Computed values

Compound, Space group, System, Functional, Remark, Result
rhombohedral ScVCr₂O₆, R3, -, DFT (r2SCAN), -, largest spin moment on one atom 2.531 μB
Hf3Zn3N, Fd-3m, "Fe substituting for Zn (6-fold site), 1 in 12", DFT (PBEsol), -, substitution energy 0.42 eV
monoclinic PdP₂S₆, C2, "2D slab, 3 layers thick", v2-sregTM, -, electron affinity 5.45 eV
NbOBrI2, C2/m, "neutral Br vacancy, 30-atom cell", DFT (r2SCAN), "doubtful: differences from other cells or methods may come from unequal k-meshes, smearings or other settings", largest spin moment on one atom 0.384 μB
RbSrCl3, Pnma, -, hybrid DFT (HSE06), -, theoretical band gap 6.63 eV
NdPdPb2, Cmcm, -, DFT (PBEsol), -, density 10.45 g/cm³; mean distance to the nearest neighbour 2.865 Å; lattice constant a 4.453 Å; lattice constant b 20.14 Å; lattice constant c 4.716 Å; mean distance from Pb to its 3 nearest neighbours 2.793 Å
orthorhombic KGaH₂(0 0 1), Cmcm, 4.5-Å-thick slab, r2SCAN+D3(BJ)-ATM+SOC, -, electron affinity 1.61 eV
hexagonal WO₃, P6/mmm, "substitutional manganese impurity at the tungsten site, 1/6 substitution", DFT (PBEsol), -, net spin moment of the cell 1 μB; largest spin moment on one atom 0.965 μB